DFT results

crystal, system, method, remark, C_Q(¹¹⁵In) [MHz]
amorphous oxide of In and Ga in the atomic ratio 2:1, "In atom (bonded to 5 O at 2.08 to 2.29 Å), quenched structure 7, no defects", r2SCAN with semicore states, "such values missed their lab check, which had only other elements; a learned potential made the glass", 280
amorphous In-Ga-Zn-O (In:Ga:Zn = 2:1:3), "In atom (bonded to 6 O; 3.31 Å from the defect) at interstitial H (charge -1; as H on metal; nearest metals Zn at 1.7 Å, Zn at 1.9 Å, Zn at 2.5 Å, Zn at 2.8 Å and Zn at 3.1 Å)", HSE06 on r2SCAN geometries, "such values missed their lab check, which had only other elements; a learned potential made the glass; usually not the lowest form at this charge; includes a lasting rearrangement of the glass", -124